When the V-Ir-Co compound V₂IrCo [R3̄m] is calculated with PBEsol+DMFT (remark: not the ground state), the long-time d-shell moment in the paramagnet (maximum over sites) is 1.041 μB, the max. d-shell μ_inst is 1.966 μB and the QP mass enhancement is 2.337.
When O₂S₂SnSr₂ [C2/m] is calculated with r²SCAN, the K0 is 66 GPa.